Formula	System	Theory	Remark	Core-level Cu 2p3/2 binding energy (from the Fermi level, calibrated to one measured line) [eV]	Core-level Cu 2p3/2 binding-energy shift (relative to the substrate's own line) [eV]
clean Cu(111)	surface Cu atom (bonded to 9 Cu, and to C of the adsorbate; 0.1 Å above the adsorbate-free surface's top heavy atom) beside intact adsorbed hexafluoroacetylacetone (enol), surface coverage 1.14 nm⁻²	RPBE ΔSCF on r2SCAN+rVV10 geometries	its lab check passed, but had no case like this	932.84	0.03